When InAs (F-43m) at a substitutional Te doping level of 5.6×10²⁰ cm⁻³ (As-site dopant fraction x = 3.12%) (non-SOC calculation, ordered array of charge-neutral dopants, undoped r2SCAN+rVV10 cell parameters) is calculated with HSE06 on r²SCAN geometries (remark: not checked against measurements), the change in VBM energy due to doping, with the host atom cores as reference is -0.059 eV, the spectral weight retained by the valence band edge is 99 %, the percentage contribution of tellurium to the valence band maximum (VBM) is 2.5 %, the E_C(doped) − E_C(undoped) with the host cores aligned is -0.051 eV, the unfolded spectral weight of the conduction band minimum is 99 % and the Te character of the CBM is 1.0 %.
When vacancy-compensated Pb-doped ZrO2 (monoclinic, P21/c) with 3.12% Pb on cation sites and 1.56% vacancies on O sites (fully relaxed, single Zr31PbO63 SQS) is calculated with hybrid DFT (HSE06) (remark: not checked against measurements), the direction-averaged optical permittivity is 4.57.